DFT results

compound & space group & method & volume [Å³ per atom] \\
\hline
Zr2Co12As7 & P-6 & PBE & 13.1 \\